Relaxed structures from a DFT study of O on As's site at the As core of the 90° Shockley partial in AlAs (F-43m)

They can include metastable forms and reference structures, such as a clean host or a free molecule. Learned potentials proposed many of the starting structures, and made any amorphous part.

The defect in the dipole's cell (Al288As287O, charge -2, net moment 1 μB), relaxed in r2SCAN:
576
Lattice="19.6482 -19.728 0.0167 22.0094 19.728 -0.0284 0 0 16.0645" pbc="T T T"
Al 22.729 -16.026 0.013
As 22.629 -13.563 0.009
Al 17.988 -12.749 0.009
As 10.987 -10.306 0.014
As 17.973 -10.281 0.008
As 24.89 -10.254 0.005
Al 20.297 -9.454 0.008
As 20.341 -6.991 0.011
As 27.209 -7.012 0.01
Al 15.716 -6.156 0.003
Al 22.663 -6.158 0.008
Al 29.513 -6.225 0.026
Al 8.616 -6.135 0.015
As 29.557 -3.793 0.027
As 8.523 -3.676 0.018
As 15.854 -3.696 0.001
As 22.795 -3.698 0.011
Al 3.815 -2.868 0.007
Al 18.216 -2.871 0.009
Al 25.12 -2.858 0.001
As 18.587 -0.426 0.004
Al 1.096 0.412 0.009
Al 7.935 0.403 0.04
Al 20.909 0.421 -0.003
As 28.197 2.831 0.002
As 21.196 2.876 0.006
Al 30.618 3.496 0.007
Al 23.529 3.707 0.008
Al 16.689 3.765 0.005
As 30.656 6.022 0.001
As 16.753 6.208 0.007
As 23.638 6.169 0.005
Al 32.979 6.916 -0.011
Al 19.051 7.01 0.003
Al 25.971 6.982 0.009
As 26.003 9.448 0
As 19.065 9.461 0.002
Al 14.442 10.272 0.003
Al 21.367 10.286 -0.005
Al 28.336 10.26 0.005
As 14.396 12.725 0.016
As 21.322 12.744 -0.014
As 28.305 12.731 -0.01
Al 16.688 13.542 -0.014
Al 23.63 13.566 -0.016
Al 31.845 -3.001 0.146
As 3.439 -0.42 0.07
As 32.136 -0.611 0.268
Al 13.983 0.619 0.259
Al 11.656 0.608 1.366
As 12.263 -3.583 1.862
As 34.626 -0.506 1.916
Al 39.277 0.411 1.937
As 10.97 2.937 1.924
As 16.958 -16.856 1.999
Al 19.269 -16.027 2.011
As 19.166 -13.566 2.014
As 26.065 -13.524 1.993
Al 14.466 -12.782 2.017
Al 21.477 -12.742 2.015
As 14.473 -10.293 2.013
As 21.447 -10.281 2.015
As 28.336 -10.272 2
Al 16.809 -9.456 2.018
Al 30.652 -9.509 2.011
Al 9.832 -9.425 2.025
Al 23.754 -9.448 2.016
As 30.642 -7.082 2.014
As 16.857 -6.984 2.024
As 23.784 -6.992 2.018
As 9.845 -6.924 2.019
Al 19.196 -6.162 2.021
Al 26.094 -6.179 2.016
Al 12.194 -6.071 1.953
As 5.036 -3.679 2.023
As 19.334 -3.698 2.029
As 26.187 -3.723 2.016
Al 21.677 -2.86 2.018
Al 28.496 -2.924 2.021
Al 35.12 -2.889 2.01
Al 14.708 -2.818 1.992
As 28.784 -0.471 1.994
As 22.005 -0.409 2.019
Al 17.555 0.411 2.045
Al 24.351 0.428 1.986
As 4.228 2.868 2
As 17.768 2.874 2.015
As 24.686 2.879 2.016
Al 34.188 3.537 2.003
Al 20.074 3.706 2.02
Al 27.058 3.675 2.021
Al 6.489 3.756 1.965
Al 13.235 3.804 1.974
As 27.142 6.145 2.016
As 34.145 6.052 1.997
As 13.293 6.242 2.005
As 20.179 6.166 2.013
Al 29.505 6.907 2.02
Al 8.714 7.018 1.961
Al 15.599 7.011 2.007
Al 22.492 6.997 2.014
As 29.524 9.409 2.006
As 15.6 9.458 2.007
As 22.523 9.461 2.006
Al 17.899 10.273 2.003
Al 24.843 10.285 2.007
As 17.853 12.724 1.991
As 24.812 12.751 1.997
Al 20.144 13.561 1.987
Al 27.137 13.582 2.001
As 20.025 16.015 1.964
Al 22.312 16.851 1.97
As 21.969 19.304 1.966
Al 32.924 -6.254 2.086
Al 7.361 -2.797 2.059
As 15.278 -0.42 2.072
Al 4.646 0.421 2.053
As 31.763 2.721 2.091
As 32.888 -3.828 2.176
As 7.028 -0.346 2.179
Al 31.109 0.314 2.272
As 11.799 -0.389 3.682
Al 35.844 0.385 3.842
Al 11.206 -2.764 3.931
As 20.435 -16.855 4.019
Al 22.737 -16.028 4.026
As 15.681 -13.57 4.02
As 22.627 -13.57 4.023
Al 18.003 -12.744 4.022
Al 24.926 -12.741 4.017
As 10.994 -10.292 4.031
As 17.981 -10.279 4.023
As 24.884 -10.289 4.021
Al 20.302 -9.455 4.024
Al 27.188 -9.488 4.013
Al 13.316 -9.413 4.013
As 27.186 -7.051 4.022
As 20.345 -6.993 4.026
As 13.34 -6.918 3.995
Al 29.502 -6.326 4.022
Al 22.661 -6.159 4.025
Al 15.7 -6.126 4.031
Al 8.688 -6.022 4.031
As 29.494 -3.913 4.01
As 36.28 -3.751 4.001
As 15.807 -3.657 4.044
As 22.79 -3.701 4.028
As 8.718 -3.5 4.038
Al 3.792 -2.876 4.018
Al 18.193 -2.852 4.036
Al 25.112 -2.875 4.024
As 3.441 -0.423 4.011
As 25.399 -0.421 4.023
As 38.211 -0.42 3.964
Al 1.113 0.417 3.985
Al 14.096 0.395 4.046
Al 27.71 0.404 3.963
As 28.214 2.833 4.047
As 35.467 2.839 3.998
As 14.323 2.871 3.97
As 21.21 2.878 4.029
As 7.565 3.014 4
Al 16.62 3.698 4.011
Al 23.543 3.709 4.026
Al 37.788 3.692 3.982
Al 9.866 3.789 3.954
As 9.857 6.235 3.964
As 16.715 6.161 4.016
As 23.653 6.175 4.021
Al 32.995 6.937 4.007
Al 12.154 7.026 4.011
Al 19.022 6.981 4.015
Al 25.988 6.994 4.022
As 19.047 9.438 4.007
As 12.149 9.461 4.018
As 26.027 9.468 4.013
Al 14.461 10.23 4.03
Al 21.351 10.274 4.009
Al 28.367 10.289 4.013
As 14.443 12.661 4.05
As 21.31 12.733 3.995
As 28.367 12.785 4.002
Al 16.715 13.529 4.008
Al 23.617 13.559 3.998
As 23.497 16.017 3.981
Al 18.885 16.855 3.979
As 18.581 -0.408 4.1
Al 20.924 0.422 4.061
Al 30.639 3.573 4.102
As 30.658 6.069 4.062
Al 31.719 -3.037 4.19
Al 8.047 0.614 4.274
As 31.235 -0.623 4.687
Al 10.369 0.605 5.387
As 28.952 -0.603 5.819
As 34.884 -0.47 5.899
As 10.979 2.941 5.942
As 16.964 -16.85 6.026
Al 19.279 -16.026 6.032
As 19.169 -13.564 6.034
As 26.063 -13.522 6.041
Al 14.513 -12.733 6.028
Al 21.481 -12.742 6.034
As 14.494 -10.258 6.019
As 21.448 -10.281 6.034
As 28.339 -10.269 6.023
Al 23.755 -9.451 6.028
Al 30.649 -9.487 6.045
Al 9.834 -9.422 6.04
Al 16.827 -9.443 6.03
As 16.873 -6.978 6.027
As 23.783 -6.997 6.034
As 9.844 -6.923 6.038
Al 19.209 -6.158 6.034
Al 26.095 -6.199 6.033
Al 12.192 -6.069 6.024
As 5.01 -3.707 6.019
As 19.349 -3.699 6.034
As 26.181 -3.749 6.036
As 12.253 -3.578 6.027
Al 28.498 -3.017 6.012
Al 21.691 -2.861 6.042
Al 35.148 -2.932 6.002
Al 7.323 -2.813 6.028
Al 39.359 0.426 5.957
As 4.215 2.874 6.025
As 17.741 2.873 6.026
As 24.69 2.886 6.042
Al 13.265 3.737 5.987
Al 20.059 3.699 6.028
Al 27.054 3.689 6.037
Al 34.294 3.676 6.031
Al 6.487 3.756 6.033
As 34.2 6.147 6.02
As 13.287 6.191 6.008
As 20.169 6.163 6.025
As 27.14 6.156 6.038
Al 8.716 7.014 5.984
Al 15.59 6.988 6.029
Al 22.485 6.992 6.023
As 15.602 9.436 6.042
As 29.52 9.428 6.033
As 22.516 9.455 6.017
Al 17.904 10.25 6.018
Al 24.837 10.276 6.017
As 17.873 12.697 6.005
As 24.8 12.739 6.006
Al 20.158 13.554 6.007
Al 27.123 13.562 6.002
As 20.051 16.012 5.987
Al 22.336 16.854 5.996
As 22.05 19.315 5.991
As 30.644 -7.052 6.053
Al 32.951 -6.288 6.078
As 32.928 -3.858 6.121
Al 14.668 -2.794 6.071
As 6.749 -0.412 6.103
As 22.059 -0.414 6.06
Al 4.472 0.41 6.062
Al 17.384 0.423 6.09
Al 24.39 0.434 6.06
As 31.961 2.808 6.14
Al 29.497 6.935 6.061
As 14.996 -0.346 6.196
Al 32.648 0.429 6.381
As 10.223 -0.405 7.686
Al 10.839 -2.787 7.939
Al 35.99 0.396 7.874
As 20.437 -16.853 8.046
Al 22.734 -16.022 8.048
As 15.683 -13.561 8.042
As 22.636 -13.558 8.044
Al 18.007 -12.736 8.045
Al 24.924 -12.693 8.036
As 17.983 -10.27 8.043
As 24.903 -10.243 8.038
Al 13.325 -9.439 8.034
Al 20.307 -9.446 8.044
Al 27.214 -9.439 8.03
As 13.37 -6.961 8.012
As 20.351 -6.982 8.046
As 27.239 -6.987 8.042
Al 22.674 -6.151 8.046
Al 8.614 -6.133 8.047
Al 15.721 -6.15 8.038
As 36.297 -3.798 7.991
As 15.859 -3.691 8.036
As 22.816 -3.688 8.049
Al 3.819 -2.868 8.043
Al 18.222 -2.865 8.047
Al 25.149 -2.855 8.046
As 18.598 -0.421 8.043
As 25.631 -0.416 8.004
As 38.295 -0.433 7.979
Al 20.925 0.424 8.047
Al 28.047 0.4 8.001
As 28.263 2.846 8.028
As 35.479 2.827 8.037
As 7.628 2.881 8.014
As 21.197 2.88 8.039
As 14.403 3.02 8.021
Al 23.53 3.711 8.041
Al 37.8 3.701 8.019
Al 9.882 3.775 7.956
Al 16.686 3.767 8.037
As 9.853 6.221 7.99
As 16.751 6.21 8.039
As 23.636 6.173 8.037
Al 32.993 6.943 8.036
Al 12.158 7.003 8.018
Al 19.049 7.012 8.035
Al 25.97 6.982 8.041
As 12.15 9.445 8.031
As 26.001 9.449 8.03
As 19.063 9.463 8.033
Al 21.367 10.286 8.028
Al 28.332 10.267 8.033
As 21.324 12.744 8.02
As 28.302 12.736 8.02
Al 16.725 13.489 8.013
Al 23.632 13.567 8.019
As 23.518 16.025 8.01
Al 18.898 16.831 7.998
As 10.992 -10.286 8.053
Al 29.549 -6.187 8.056
As 8.52 -3.674 8.05
As 29.623 -3.726 8.062
As 3.454 -0.418 8.115
Al 1.119 0.418 8.064
Al 7.929 0.403 8.073
Al 30.68 3.537 8.148
As 30.67 6.05 8.074
Al 14.454 10.241 8.054
As 14.427 12.686 8.089
Al 31.963 -3.027 8.188
Al 13.978 0.619 8.291
As 32.537 -0.633 8.667
Al 11.652 0.608 9.398
As 34.809 -0.623 9.755
As 12.262 -3.58 9.895
As 16.979 -16.848 10.05
As 26.07 -13.514 10.028
As 14.476 -10.292 10.047
As 21.459 -10.272 10.05
As 28.342 -10.253 10.038
Al 12.195 -6.068 9.988
Al 35.179 -3.047 10.014
Al 14.707 -2.817 10.025
As 22.07 -0.405 10.047
Al 24.447 0.42 10.025
Al 39.31 0.425 10.022
As 4.231 2.874 10.036
As 10.969 2.936 9.957
As 17.767 2.877 10.046
As 24.697 2.877 10.037
Al 6.492 3.764 10
Al 13.234 3.802 10.008
As 34.148 6.048 10.033
As 27.143 6.14 10.041
As 13.295 6.239 10.04
As 20.176 6.172 10.046
Al 8.717 7.032 9.997
Al 15.602 7.002 10.048
Al 22.489 7.001 10.046
As 29.518 9.435 10.04
As 22.521 9.464 10.04
Al 17.906 10.264 10.044
Al 24.841 10.287 10.039
As 17.865 12.714 10.041
As 24.812 12.752 10.031
Al 20.155 13.552 10.029
Al 27.136 13.585 10.034
As 20.039 16.008 10.018
Al 22.324 16.85 10.017
As 21.989 19.305 10.027
Al 19.289 -16.018 10.055
As 19.175 -13.558 10.052
Al 14.471 -12.782 10.052
Al 21.486 -12.733 10.051
Al 16.812 -9.454 10.052
Al 30.651 -9.479 10.052
Al 9.832 -9.416 10.063
Al 23.767 -9.435 10.051
As 16.862 -6.981 10.058
As 23.805 -6.979 10.052
As 30.642 -7.04 10.065
As 9.845 -6.918 10.054
Al 32.936 -6.266 10.142
Al 19.202 -6.157 10.055
Al 26.117 -6.159 10.051
As 5.036 -3.676 10.06
As 19.348 -3.692 10.062
As 26.225 -3.704 10.055
Al 21.696 -2.853 10.055
Al 28.536 -2.898 10.078
Al 7.361 -2.795 10.094
As 28.963 -0.463 10.1
As 15.274 -0.419 10.103
Al 4.65 0.425 10.098
Al 17.55 0.413 10.075
Al 34.185 3.534 10.06
Al 20.071 3.711 10.051
Al 27.066 3.664 10.052
Al 29.492 6.944 10.06
As 15.608 9.445 10.059
As 7.03 -0.344 10.218
As 31.79 2.627 10.219
As 32.911 -3.83 10.251
Al 31.305 0.134 10.617
As 11.798 -0.389 11.713
Al 13.313 -9.418 12.048
Al 27.213 -9.433 12.049
As 13.34 -6.922 12.028
Al 11.206 -2.763 11.964
As 38.092 -0.432 11.964
Al 1.112 0.42 12.045
Al 35.682 0.353 11.974
As 35.458 2.812 12.031
As 14.324 2.869 12.002
As 7.567 3.017 12.033
Al 16.622 3.695 12.045
Al 23.543 3.707 12.05
Al 37.782 3.678 12.023
Al 9.867 3.792 11.986
As 9.859 6.238 11.996
As 23.651 6.173 12.047
Al 32.987 6.93 12.045
Al 12.155 7.031 12.042
Al 25.985 6.992 12.048
As 12.148 9.467 12.048
As 26.025 9.468 12.042
Al 21.354 10.274 12.047
Al 28.361 10.302 12.047
As 21.312 12.733 12.041
As 28.365 12.794 12.036
Al 23.619 13.558 12.037
As 23.497 16.017 12.028
Al 18.869 16.849 12.017
As 20.447 -16.849 12.061
Al 22.747 -16.017 12.064
As 15.669 -13.584 12.056
As 22.639 -13.556 12.058
Al 17.995 -12.749 12.058
Al 24.938 -12.718 12.052
As 10.993 -10.297 12.063
As 17.979 -10.283 12.056
As 24.909 -10.259 12.055
Al 20.303 -9.453 12.057
As 20.353 -6.991 12.057
As 27.237 -6.98 12.058
Al 22.673 -6.15 12.058
Al 29.548 -6.182 12.07
Al 15.699 -6.128 12.063
Al 8.688 -6.019 12.066
As 36.27 -3.762 12.076
As 15.807 -3.659 12.074
As 22.815 -3.692 12.06
As 29.605 -3.729 12.079
As 8.719 -3.499 12.072
Al 3.793 -2.875 12.058
Al 18.193 -2.852 12.063
Al 25.143 -2.856 12.071
Al 31.8 -2.669 12.144
O 31.767 -0.795 12.146
As 3.44 -0.422 12.056
As 18.585 -0.408 12.12
As 25.508 -0.411 12.065
Al 14.094 0.394 12.077
Al 20.932 0.421 12.07
Al 27.872 0.38 12.136
As 28.202 2.842 12.077
As 21.21 2.878 12.053
Al 30.602 3.61 12.137
As 30.645 6.095 12.079
As 16.72 6.156 12.055
Al 19.024 6.982 12.053
As 19.05 9.44 12.052
Al 14.46 10.233 12.072
As 14.44 12.665 12.105
Al 16.715 13.52 12.056
Al 8.052 0.616 12.309
Al 10.372 0.607 13.42
As 34.548 -0.472 13.937
Al 31.911 0.039 13.885
As 14.475 -10.293 14.05
Al 35.081 -2.876 14.046
Al 39.249 0.405 13.996
As 31.835 2.608 14.045
As 10.982 2.943 13.973
Al 34.18 3.55 14.041
Al 13.268 3.736 14.018
As 34.154 6.059 14.043
As 13.29 6.19 14.036
Al 8.717 7.021 14.014
As 24.803 12.735 14.041
Al 20.148 13.563 14.045
Al 27.125 13.562 14.039
As 20.027 16.022 14.033
Al 22.315 16.859 14.032
As 21.977 19.316 14.016
As 16.954 -16.86 14.059
Al 19.27 -16.031 14.065
As 19.164 -13.567 14.066
As 26.065 -13.517 14.073
Al 14.47 -12.78 14.062
Al 21.478 -12.74 14.066
As 21.452 -10.276 14.065
As 28.34 -10.261 14.053
Al 16.811 -9.462 14.061
Al 30.646 -9.473 14.068
Al 9.832 -9.425 14.071
Al 23.761 -9.436 14.058
As 16.865 -6.993 14.057
As 23.801 -6.979 14.065
As 30.629 -7.038 14.078
As 9.845 -6.926 14.069
Al 19.201 -6.166 14.063
Al 26.115 -6.153 14.066
Al 32.902 -6.198 14.077
Al 12.191 -6.071 14.056
As 5.013 -3.708 14.055
As 19.343 -3.706 14.06
As 26.237 -3.7 14.074
As 32.837 -3.749 14.097
As 12.253 -3.58 14.058
Al 21.685 -2.865 14.063
Al 7.325 -2.813 14.062
Al 14.668 -2.796 14.101
Al 28.546 -2.843 14.083
As 29.139 -0.456 14.061
As 6.754 -0.412 14.137
As 22.043 -0.418 14.069
Al 4.479 0.412 14.097
Al 17.384 0.42 14.113
Al 24.371 0.428 14.057
As 4.221 2.876 14.06
As 17.744 2.87 14.058
As 24.676 2.883 14.065
Al 20.062 3.695 14.057
Al 27.035 3.693 14.069
Al 6.491 3.76 14.065
As 20.173 6.159 14.058
As 27.132 6.161 14.064
Al 29.486 6.948 14.083
Al 15.592 6.989 14.063
Al 22.488 6.988 14.055
As 15.604 9.437 14.077
As 29.516 9.437 14.06
As 22.519 9.451 14.052
Al 17.902 10.261 14.059
Al 24.839 10.272 14.05
As 17.862 12.711 14.061
As 14.996 -0.347 14.224
As 10.228 -0.405 15.718
As 13.366 -6.971 16.041
As 36.226 -3.742 16.049
Al 10.841 -2.788 15.971
As 25.493 -0.414 16.049
As 38.126 -0.424 15.997
Al 35.721 0.324 15.974
Al 27.87 0.378 15.977
As 35.429 2.801 16.044
As 7.631 2.881 16.046
Al 37.75 3.675 16.038
Al 9.885 3.775 15.987
As 9.855 6.22 16.017
Al 12.16 7.002 16.043
As 12.15 9.443 16.048
As 23.514 16.025 16.036
Al 18.838 16.856 16.029
As 20.432 -16.857 16.073
As 15.663 -13.582 16.071
Al 24.917 -12.7 16.067
Al 13.317 -9.451 16.061
Al 27.199 -9.456 16.062
As 14.405 3.02 16.053
